First-principles data

crystal & case & functional & remark & result \\
\hline
α-quartz SiO$_2$(0001) with a surface F density of 9.7 nm⁻² & etch step (*O)SiF3 + CH3F(g) → *OCH3 + SiF4(g) (CH3F breaking the last Si-O back bond; once the site has reacted with 1 HF), in-plane cell area of 1.44 nm² & HSE06-D3(BJ)//r²SCAN+rVV10 & one edge is a state of the slab's back; other bonds change too & calculated electronic band gap of the thin slab model at the end of the step, including surface states, with any evolved gas removed 7.27 eV; top of the slab's occupied states relative to vacuum at the end of the step, with any evolved gas removed -9.46 eV; E$_{LUMO}$ − E$_{vac}$ of the slab (after the step, any gaseous product desorbed) -2.19 eV \\
monoclinic HfO$_2$($\bar{1}$11) bearing 2.3 terminal OH and 2.3 bridging OH per nm² (hydroxylated) & reaction O-H* + SiH(NMe2)3 → O-SiH(NMe2)2* + HNMe2 (first ligand exchange), simulation cell of area 1.31 nm² & r²SCAN+rVV10 & other bonds change too & calculated thin-slab band gap with surface states for the product surface after any gaseous product has desorbed 3.25 eV \\
AlN(10-10), with one OH on each top Al and one H on each top N & etch step *Al + *OH + HCl(g) + H2O(g) → *Al-Cl + H2O(g) + H2O(g) (HCl turning OH into H2O, with H2O as the proton's relay), 0.93 nm² cell & HSE06-D3(BJ)//r²SCAN+rVV10 & the surface is metastable, as it has a lower form & calculated thin-slab energy gap before the reaction step, taking surface states into account 5.85 eV; pre-reaction highest occupied energy level of the slab with respect to vacuum -7.55 eV; E$_{LUMO}$ (slab, before reaction, vs. vacuum) -1.69 eV; calculated electronic band gap of the thin slab model at the end of the step, including surface states, with any evolved gas removed 5.89 eV; top of the slab's occupied states relative to vacuum at the end of the step, with any evolved gas removed -7.88 eV; E$_{LUMO}$ − E$_{vac}$ of the slab (after the step, any gaseous product desorbed) -1.99 eV \\
uncovered InAs (110) crystal face & etch step Br2(g) → Br (on 1 As) + Br (on 1 In) (Br2 breaking its Br-Br bond), in-plane cell area of 1.57 nm² & HSE06-D3(BJ)//r²SCAN+rVV10 & its k-points omit Γ, so the gap may be too wide; the saddle may be that of another motion & calculated HOMO–LUMO gap of the thin slab at the transition state, including surface states 1.33 eV \\
β-Si$_3$N$_4$(10$\bar{1}$0) surface with 4.5 NH$_2$ groups and 4.5 NH groups per nm² & etch step (*N)2Si(OH)2 + H2O(g) → (*N)Si(OH)3 + *NH (H2O breaking the Si-N back bond, with a neighbouring group of the surface as the proton's relay; once the site has reacted with 1 H2O), in-plane cell area of 1.32 nm² & HSE06-D3(BJ)//r²SCAN+rVV10 & - & calculated thin-slab energy gap before the reaction step, taking surface states into account 4.92 eV; pre-reaction highest occupied energy level of the slab with respect to vacuum -5.86 eV; E$_{LUMO}$ (slab, before reaction, vs. vacuum) -0.94 eV; calculated bandgap of the thin slab with surface states in the adsorbed-product configuration 4.69 eV \\
fluorinated wurtzite ZnO(10-10), with 11.9 F per nm² & etch step *ZnF + HF(g) → *ZnF-F + H (on 1 O), where F is shared with Zn and Zn (HF splitting its H-F bond), at a site with one Zn that starts bonded to O at 1.88, O at 1.93, O at 1.99 and F at 2.05 Å, 1.34 nm² cell & HSE06-D3(BJ)//r²SCAN+rVV10 & the saddle covers only a later part of the step; the surface is metastable, as it has a lower form & calculated HOMO–LUMO gap of the thin slab at the transition state, including surface states 2.98 eV \\
clean a-Al$_2$O$_3$ surface & etch step *AlBr2 + HBr(g) → *AlBr2-Br + H (on 1 Br) (HBr splitting its H-Br bond; once the site has reacted with 2 HBr), one Al whose initial neighbour distances are O 1.70, O 1.78, O 1.83, Br 2.29 Å, in a 1.11 nm² cell & HSE06-D3(BJ)//r²SCAN+rVV10 & one patch of a glass that a learned potential made; the product is barely a minimum; the reference surface relaxed to a lower form; the site starts with other ligands than the equation's & calculated bandgap of the thin slab with surface states in the adsorbed-product configuration 4.26 eV \\
Si$_{0.5}$Ge$_{0.5}$(100) surface with OH on the Si atom and H on the Ge atom of every dimer, on alternating sides of the dimer row & etch step (*GeH)(*Si)2Si(OH) + HCl(g) → (*GeH)(*Si)2SiCl + H2O(g) (HCl replacing OH), central Si, starting bonds to O/Si/Si/Ge = 1.66/2.35/2.36/2.47 Å, dissociation of the 1.66 Å bond, 1.22 nm² per cell & HSE06-D3(BJ)//r²SCAN+rVV10 & its k-points omit Γ, so the gap may be too wide; one random arrangement of the alloy & calculated thin-slab energy gap before the reaction step, taking surface states into account 1.89 eV; pre-reaction highest occupied energy level of the slab with respect to vacuum -4.99 eV; E$_{LUMO}$ (slab, before reaction, vs. vacuum) -3.10 eV; calculated HOMO–LUMO gap of the thin slab at the transition state, including surface states 1.88 eV; calculated electronic band gap of the thin slab model at the end of the step, including surface states, with any evolved gas removed 1.91 eV; top of the slab's occupied states relative to vacuum at the end of the step, with any evolved gas removed -5.19 eV \\
(2×1)-reconstructed Si(100) surface with each dimer atom capped by a single F & etch step F2(g) → F (on a further Si) + F (on the site's neighbour Si and the site's own Si), with the surface's Si-Si (the named bond) parted (the first reaction of F2 near the Si-Si back bond of (*Si)2(*SiF)SiF; biaxially strained by -2%), in-plane cell area of 1.14 nm² & HSE06-D3(BJ)//r²SCAN+rVV10 & its electronic state is in doubt; its k-points omit Γ, so the gap may be too wide & calculated HOMO–LUMO gap of the thin slab at the transition state, including surface states 1.23 eV \\